Calculated properties

r²SCAN+rVV10 run on atomic F adsorbed on α-cristobalite SiO2(101) with 4.9 Cl per nm², areal density of adsorbates: 0.61 nm⁻² (remark: at best metastable, as a reacted form is lower in r2SCAN+rVV10) finished: deformation energy of the surface = 0.08 eV, interaction energy of the deformed adsorbate and surface = -0.74 eV, nonlocal dispersion term of the adsorption energy = -0.08 eV, zero-point energy change on adsorption = 0.03 eV, highest harmonic wavenumber of the adsorbate = 251 cm-1
r²SCAN+rVV10 run on MeSH adsorbed on Si(100)-(2×1), with one H on each dimer atom, undissociated, 0.85 molecules/nm² finished: deformation energy of the surface = 0.01 eV, deformation energy of the adsorbate = 0.00 eV, interaction energy of the deformed adsorbate and surface = -0.27 eV, nonlocal dispersion term of the adsorption energy = -0.17 eV, zero-point energy change on adsorption = 0.03 eV, highest harmonic wavenumber of the adsorbate = 3140 cm-1
r²SCAN+rVV10 run on PCl3 adsorbed on TiN(111), with a full layer of NH in the places of the next N, coverage 1.08 per nm², intact (remark: an idealized termination) finished: deformation energy of the surface = 0.00 eV, deformation energy of the adsorbate = 0.00 eV, interaction energy of the deformed adsorbate and surface = -0.42 eV, nonlocal dispersion term of the adsorption energy = -0.32 eV, zero-point energy change on adsorption = 0.00 eV, highest harmonic wavenumber of the adsorbate = 449 cm-1
r²SCAN+rVV10 run on atomic H adsorbed on hydroxylated monoclinic ZrO2(001), with 7.5 bridging OH per nm², areal density of adsorbates: 0.93 nm⁻² finished: deformation energy of the surface = 1.32 eV, interaction energy of the deformed adsorbate and surface = -2.19 eV, nonlocal dispersion term of the adsorption energy = -0.07 eV, zero-point energy change on adsorption = 0.30 eV, highest harmonic wavenumber of the adsorbate = 3718 cm-1
r²SCAN+rVV10 run on MoCl5 on fluorinated alpha-Al2O3(0001) with 15.3 bridge-bonded F per nm², undissociated, 0.73 molecules/nm² finished: deformation energy of the surface = 0.00 eV, deformation energy of the adsorbate = 0.05 eV, interaction energy of the deformed adsorbate and surface = -0.47 eV, nonlocal dispersion term of the adsorption energy = -0.36 eV, zero-point energy change on adsorption = 0.02 eV, highest harmonic wavenumber of the adsorbate = 468 cm-1
r²SCAN+rVV10 run on Si2H6 on unpassivated C54-TiSi2(001), undissociated, 0.64 molecules/nm² (remark: partly dissociated, with a bond stretched by over 18%; the thin slab distorts; the surface is metastable, as it has a lower form; at best metastable, as a reacted form is lower in r2SCAN+rVV10) finished: deformation energy of the surface = 0.33 eV, deformation energy of the adsorbate = 4.60 eV, interaction energy of the deformed adsorbate and surface = -6.59 eV, nonlocal dispersion term of the adsorption energy = -0.40 eV
r²SCAN+rVV10 run on atomic N on the bare rutile TiO2(110) surface, areal density of adsorbates: 0.87 nm⁻² (remark: at best metastable, as a reacted form is lower in r2SCAN+rVV10) finished: deformation energy of the surface = 1.08 eV, interaction energy of the deformed adsorbate and surface = -2.28 eV, nonlocal dispersion term of the adsorption energy = -0.14 eV, zero-point energy change on adsorption = 0.09 eV, highest harmonic wavenumber of the adsorbate = 967 cm-1
r²SCAN+rVV10 run on Hf(NEt2)4 adsorbed on hydroxylated monoclinic HfO2(-111), with 2.3 terminal OH and 2.3 bridging OH per nm², coverage 0.57 per nm², intact (remark: at best metastable, as a reacted form is lower in r2SCAN+rVV10) finished: deformation energy of the surface = 0.42 eV, deformation energy of the adsorbate = 0.85 eV, interaction energy of the deformed adsorbate and surface = -2.99 eV, nonlocal dispersion term of the adsorption energy = -1.18 eV
r²SCAN+rVV10 run on acetone adsorbed on bare RuAl(110), coverage 1.00 per nm², intact finished: deformation energy of the surface = 0.15 eV, deformation energy of the adsorbate = 1.93 eV, interaction energy of the deformed adsorbate and surface = -3.56 eV, nonlocal dispersion term of the adsorption energy = -0.42 eV
r²SCAN+rVV10 run on SiH4 adsorbed on Cu(100), with half a layer of Cl in fourfold hollows (c(2×2)), undissociated, 0.99 molecules/nm² finished: deformation energy of the surface = 0.00 eV, deformation energy of the adsorbate = 0.00 eV, interaction energy of the deformed adsorbate and surface = -0.17 eV, nonlocal dispersion term of the adsorption energy = -0.12 eV, zero-point energy change on adsorption = 0.03 eV, highest harmonic wavenumber of the adsorbate = 2240 cm-1